First-principles data

W$_2$Ti$_2$CN (space group I$\bar{4}$m2), (100) face, film 4.2 angstroms in thickness | PBEsol | work function: 3.98 eV
Sc3GeS2, (001) film, about 11 Å thick ({110} on the underlying cubic axes), with Al for the outermost Sc | PBEsol | work function: 4.57 eV
GaNi$_3$Te$_2$, $\mathrm{Sn_{Ga}}$ defect in a sheet, 11.1% Sn doping | HSE06 | work function: 4.49 eV
RhIr$_2$Cr (space group Ama2), (100) face, film 8.5 angstroms in thickness | PBEsol (remark: doubtful) | work function: 5.42 eV
GaNi$_2$Ge$_2$ (space group Pmmn), (010) face, film 8.2 angstroms in thickness | HSE06 | work function: 4.61 eV
Ga$_2$Ag$_7$Au$_2$ (space group C2/m), (110) face, film 13.9 angstroms in thickness | HSE06 | work function: 4.25 eV
ZnIn$_2$S$_4$ (zinc thioindate), 2D form | BLYP (remark: doubtful) | work function: 6.28 eV
TiY$_5$N$_6$ (space group C2/m), (010) face, film 5.0 angstroms in thickness | LDA | work function: 2.72 eV